{"formula": "Sn2Sb2O5", "sg": "P2_1/c", "xc": "r2SCAN", "magnetic moment [μB/atom]": 0.00}
{"formula": "SnFeMn", "sg": "Cmcm", "xc": "r2SCAN", "calculated band gap [eV]": 0.00}
{"formula": "AuZn2SbO6", "sg": "P2/m", "xc": "r²SCAN+rVV10", "magnetic moment [μB/atom]": 0.00}
{"formula": "AuTh4As3", "sg": "Cmcm", "xc": "HSE06", "calculated band gap [eV]": 0.00}
{"formula": "zinc antimony nitride", "sg": "Imm2", "xc": "r2SCAN", "magnetic moment [μB/atom]": 0.00}
{"formula": "TcZr(221) surface", "sg": "Pm-3m", "xc": "r2SCAN", "surface energy [J/m2]": 2.55}
{"formula": "AgLiGeO2", "sg": "P2_1/c", "xc": "r2SCAN", "density [g/cm³]": 5.41, "energy above competing phases [meV/atom]": 80, "cohesive energy [eV/atom]": 4.27, "states at Fermi level [per eV per atom]": 0.07}
{"formula": "Mo3Al2Fe2Na2O16", "sg": "R3m", "xc": "r²SCAN+U", "magnetic moment [μB/atom]": 0.00}
{"formula": "Y3WN5", "sg": "Pnma", "xc": "PET-MAD, harmonic, on a structure that the potential relaxed and DFT didn't", "lowest optical phonon at Γ (negative if imaginary) by a learned potential [cm⁻¹]": 27, "highest phonon at Γ without the LO shift by a learned potential [cm⁻¹]": 915, "lowest phonon among the waves that double the cell (negative if imaginary) by a learned potential [cm⁻¹]": 14, "most imaginary phonon (negative, or 0 if there is none) by a learned potential [cm⁻¹]": 0, "top of the phonon spectrum by a learned potential [cm⁻¹]": 917, "mean phonon frequency by a learned potential [cm⁻¹]": 341}
{"formula": "SrWBS5", "sg": "P21/c", "xc": "r2SCAN", "volume [Å³/atom]": 24.4}
{"formula": "TcMnO3", "sg": "R3c", "xc": "r2SCAN", "weak magnetisation μ0M [mT]": 1.9}
{"formula": "Sr2FeRuO6", "sg": "P21/c", "xc": "r²SCAN+U", "magnetic moment [μB/atom]": 0.00}